Compound	Space group	System	Theory	Remark	Result
IGZO	No. 10	substitutional chromium impurity at the gallium site (Cr<sub>Ga</sub>), Ga and Zn ordered in rows, charge +1, spin 1, about Cs symmetry, nucleus: Cr with 5 O at 1.75 to 2.09 Å, part of the defect and with the most spin	r2SCAN on HSE06 geometries	not checked against measurements	⁵³Cr quadrupolar coupling constant C<sub>Q</sub> 28.1 MHz
bixbyite indium sesquioxide	No. 206	substitutional chromium impurity at the indium site (Cr<sub>In</sub>), charge 0, spin 3/2, on the In site with 6 O at a mean 2.18 Å, about S6 symmetry, nucleus: Cr with 6 O at 2.05 Å, part of the defect and with the most spin	r2SCAN on HSE06 geometries	not checked against measurements	⁵³Cr quadrupolar coupling constant C<sub>Q</sub> -5.60 MHz
silicon	-	boron-chromium pair (B<sub>Si</sub>–Cr<sub>i</sub>), charge 0, spin 5/2, about C3v symmetry, nucleus: Cr with 1 B at 2.25 Å and 9 Si at 2.47 to 2.79 Å, part of the defect and with the most spin	r2SCAN on HSE06 geometries	not checked against measurements	⁵³Cr quadrupolar coupling constant C<sub>Q</sub> 6.40 MHz
β-gallia	No. 12	substitutional chromium impurity at the gallium site (Cr<sub>Ga</sub>), charge 0, spin 3/2, on the Ga site with 6 O at a mean 2.00 Å, about Cs symmetry, nucleus: Cr with 6 O at 1.96 to 2.04 Å, part of the defect and with the most spin	HSE06 hybrid DFT	not checked against measurements; the sign means little, as η is near 1	⁵³Cr quadrupolar coupling constant C<sub>Q</sub> 4.53 MHz; η 1
zinc(II) oxide	-	substitutional chromium impurity at the zinc site (Cr<sub>Zn</sub>), charge +2, spin 1, about C3v symmetry, nucleus: Cr with 4 O at 1.78 to 1.79 Å, part of the defect and with the most spin	DD-PBE0 on HSE06 geometries	not checked against measurements	⁵³Cr quadrupolar coupling constant C<sub>Q</sub> -0.32 MHz
beta-silicon nitride	-	substitutional chromium impurity at the silicon site (Cr<sub>Si</sub>), charge -2, spin 2, about Cs symmetry, nucleus: Cr with 4 N at 1.94 to 2.00 Å, part of the defect and with the most spin	r2SCAN on HSE06 geometries	not checked against measurements; the sign means little, as η is near 1	⁵³Cr quadrupolar coupling constant C<sub>Q</sub> 34.1 MHz
monoclinic HfO2	P21/c	Cr on Hf's site, charge +2, spin 1, about C1 symmetry, nucleus: Cr with 6 O at 1.65 to 2.18 Å, part of the defect and with the most spin	DD-PBE0 on HSE06 geometries	not checked against measurements; a lower, rearranged state exists; the sign means little, as η is near 1	⁵³Cr quadrupolar coupling constant C<sub>Q</sub> 13.3 MHz